Calculated properties

The reaction O-InMe2* + MeOH → O-InMe(OMe)* + CH4 (co-reactant's ligand exchange; following O-H* + InMe3 → O-InMe2* + CH4; the grafted In is bonded to one O and one OH of the surface) on OH-terminated α-cristobalite SiO₂(101) with 4.9 OH nm⁻² as single silanols (simulation box cross-sectional area: 1.63 nm2) was studied in HSE06-D3(BJ)//r2SCAN+rVV10 (remark: r2SCAN+rVV10 missed its lab check on barriers), where its energy barrier relative to the adsorbed reactants equals 1.27 eV, its transition-state energy relative to the separated reactants equals 0.38 eV and its reverse barrier from the adsorbed products equals 1.41 eV.